Computed values

According to HSE06 hybrid DFT, monoclinic CeNa2KCl8 (space group P2/m) has a calculated least direct gap of 1.82 eV.
According to r2SCAN+rVV10 shifted to the HSE06 gap, BaGdAgS3 (space group Cmcm) has a refractive index at long wavelengths of 2.44, an electronic permittivity of 5.97, a refractive index at 589 nm of 2.59, a birefringence at long wavelengths of 0.064, a birefringence at 589 nm of 0.079 and an onset of direct absorption at 1 per μm of 3.03 eV.